* Pm-3m FeCo(110) on P-3m1 Nd2O3(01-11): r2SCAN+rVV10 (remark: this method failed a lab check: work of separation) work of separation 1.48 J/m²
* Cu3Au(111)/Ta2C(01−11): r2SCAN+rVV10 work of separation 3.14 J/m², work of adhesion (at most twice the metal's surface energy) 3.14 J/m², contact angle 22 degrees, spacing 2.03 Å